Simulation summary

wurtzite Al0.75Sc0.25N with Hf on 12.5% of the cation sites and compensating vacancies on 4.17% of the cation sites (stress-free, one quasi-random Al28Sc12Hf6N48 cell, single domain) was studied in DFT-PBEsol (remark: the same calculation in r2SCAN+rVV10 missed its lab check), where its piezoelectric coefficient d33 equals 42.1 pm/V, its piezoelectric coefficient d31 equals -14.0 pm/V, its piezoelectric coefficient d15 equals -1.5 pm/V and its d33,f with in-plane substrate clamping, along c equals 20.75 pm/V.
Within HSE06 ΔSCF on r²SCAN geometries, substitutional gold on the hafnium site (AuHf) in monoclinic hafnium(IV) oxide (space group #14) (charge -3, atom: O with 2 Hf at 1.99 to 2.17 Å, 1 Au at 2.01 Å and 2 O at 2.42 to 2.58 Å, 2.0 Å from the defect) (remark: such values missed their lab check) is found to have an oxygen 1s core-electron binding energy minus its value at the same site in the defect-free lattice of -0.68 eV and an O 1s core-level binding energy shift relative to the average over O sites in the perfect crystal of -0.94 eV.